Simulation summary

Formula	Case	Theory	Remark	log10 of the reactive sticking coefficient at 300 °C, neglecting site blocking by the layer
reaction MoH2Cp2* → MoHCp2* + H* on Mo(110) precovered with 11.4 H per nm²	1.75 nm² cell	harmonic transition-state theory on r2SCAN+rVV10//rev-vdW-DF2	the same calculation in rev-vdW-DF2 missed its lab check on clean surfaces' barriers; may be too fast, as any rise to the separated fragments isn't counted	0.0
reaction Ru(EtCp)(dmpd)* → Ru(CH3C(CH)CHC(CH2)CH3)(EtCp)* + H* on Ru(0001) precovered with 7.5 O per nm²	1.59 nm² cell, dmpd: 2,4-dimethylpentadienyl	harmonic transition-state theory on optB88-vdW//rev-vdW-DF2	the same calculation in rev-vdW-DF2 missed its lab check on clean surfaces' barriers; any barrier to entering the layer is left out; may be too fast, as any rise to the separated fragments isn't counted	0.0
reaction Rh(C2H4)2(Cp)* → Rh(cyclo[CCHCHCHCH])(C2H4)2* + H* on Rh(111) precovered with 5.7 NH per nm²	1.57 nm² cell	harmonic transition-state theory on r2SCAN+rVV10//rev-vdW-DF2	the same calculation in rev-vdW-DF2 missed its lab check on clean surfaces' barriers; any barrier to entering the layer is left out; the slab's lower magnetic state isn't used; may be too fast, as any rise to the separated fragments isn't counted	-0.8